{"compound": "Ga₂GeTe₄", "space_group": "#82", "method": "r²SCAN+rVV10", "energy of formation [eV per atom]": -0.18}
{"compound": "cesium lead arsenide (CsPbAs)", "space_group": "#160", "method": "r²SCAN+rVV10", "energy of formation [eV per atom]": -0.48}
{"compound": "cesium thallium iodide (CsTlI₂)", "space_group": "#123", "method": "r²SCAN+rVV10", "energy of formation [eV per atom]": -1.24}
{"compound": "Y₆Fe₂Bi intermetallic", "space_group": "#71", "method": "r²SCAN", "energy of formation [eV per atom]": -0.18}
{"compound": "YScNi2", "space_group": "Fm-3m", "method": "r²SCAN", "energy of formation [eV per atom]": -0.35}
{"compound": "USn2F8", "space_group": "C2/m", "method": "r²SCAN+rVV10", "energy of formation [eV per atom]": -3.14}
{"compound": "cobalt ruthenium fluoride (CoRuF₅)", "space_group": "#15", "method": "r²SCAN+U", "energy of formation [eV per atom]": -2.01}
{"compound": "Ba₂Zn₇Ga intermetallic", "space_group": "#115", "method": "r²SCAN", "energy of formation [eV per atom]": -0.23}
{"compound": "Au₅Bi₄ intermetallic", "space_group": "#139", "method": "r²SCAN", "energy of formation [eV per atom]": 0.10}
{"compound": "AuGaTe2", "space_group": "P1", "method": "r²SCAN+rVV10", "energy of formation [eV per atom]": -0.17}
{"compound": "KScCl₂F₂", "space_group": "#123", "method": "r²SCAN", "energy of formation [eV per atom]": -3.21}
{"compound": "MgHf₃Pd₄ intermetallic", "space_group": "#123", "method": "r²SCAN", "energy of formation [eV per atom]": -0.64}